Calculated properties

We ran DFT-HSE06 on Sc4SnAsTe2 (P2/m) and found that its theoretical band gap is 0.00 eV.
When BaCaNH (P6$_{3}$mc) is calculated with TASK, the theoretical band gap is 2.82 eV.